Computed values

RPBE//rev-vdW-DF2 predicts that the reaction Ir(C2H4)2(acac)* → Ir(CH3C(O)CC(CH3)O)(C2H4)2* + H* on Ir(211) precovered with 7.7 CO per nm² (1.82 nm² cell, acac: acetylacetonate) (remark: the reactant is unbound in this method, so this means little) has an activation barrier relative to the adsorbed reactant of 1.42 eV.

TASK predicts that a Ga vacancy near the interface between SiO₂ and GaN(11̄00) (4.3 Å into the GaN from interface 2, at a site bonded to 4 N) (remark: one site in one model; one charge is only metastable; the defect moves or rebonds away from this site; not converged with the cell's size; the same calculation in HSE06 missed its lab check) has a +4/+3 trap level above the GaN valence band edge of -0.60 eV.

rev-vdW-DF2 gives adsorbed HCN on Rh(100) (remark: this method missed its lab check) an energy of adsorption (negative = exothermic) of -2.20 eV and a formation energy E_f with respect to gaseous CH₄, NH₃ and H₂ of 1.01 eV.

PBEsol on HSE06 geometries gives a substitutional Ga impurity at the Al site next to a vacant Al site in alpha-alumina (charge 0, spin 3/2, about C1 symmetry, nucleus: Ga with 6 O at 1.87 to 2.06 Å, part of the defect, 2.03 Å from the atom with the most spin) (remark: a state with opposed spins is lower; the ground state is unsure; the isotropic part lacks core polarization) an A_iso(⁶⁹Ga) of -23.3 MHz and a dipolar hyperfine coupling T(⁶⁹Ga) (A∥ = A_iso + 2T) of 0.67 MHz.

HSE predicts that a substitutional Si impurity at the La site next to a substitutional Y impurity at the La site in A-lanthanum oxide (charge 0, spin 1/2, about Cs symmetry, nucleus: La with 7 O at 2.37 to 2.75 Å, 7.0 Å from the atom with the most spin) (remark: this charge is never the stable one; the isotropic part lacks core polarization) has an eigenvalue of the ¹³⁹La hyperfine interaction tensor with the smallest absolute value of 11.7 MHz, a lanthanum-139 principal hyperfine constant A2 (second largest in magnitude) of 12.3 MHz and an eigenvalue of the ¹³⁹La hyperfine interaction tensor with the largest absolute value of 12.7 MHz.

LDA + Kubo-Greenwood on PBEsol geometries gives random substitution of aluminum by silicon in ruthenium aluminide (RuAl) in Pm3̄m (11.8 per 100 lattice sites, or 24% of the Al sites, atoms at rest, averaged over directions) a ρ_res of 4.2 μΩ-cm and a ratio of residual resistivity ρ0 to defect content of 0.36 μΩ cm per % of sites.

harmonic transition-state theory on rev-vdW-DF2 gives the reaction SiFI3* → SiFI2* + I* on Si/Ti-terminated C54-TiSi2(131) (axes a < b < c) (remark: this method missed its lab check on barriers; it probably has a faster way to split; no saddle, as the path falls straight to the products) a log10(k_rev/s⁻¹) at 300 °C, per site at unit coverages of 0.8 and a base-10 logarithm of the reactive sticking coefficient at 300 °C of 0.0.

r²SCAN gives ruthenium (Ru) in P6₃/mmc (in shear on (11-22) along [-1-123], other stresses relaxed) (remark: past the first instability in r2SCAN) a strain energy at 10.5% shear strain of 99.7 meV per atom, a strain energy at 12.2% shear strain of 133.0 meV per atom, a strain energy at 14% shear strain of 168.8 meV per atom, a strain energy at 15.1% shear strain of 193.3 meV per atom, a strain energy at 16.3% shear strain of 218.7 meV per atom and a strain energy at 17.5% shear strain of 243.7 meV per atom.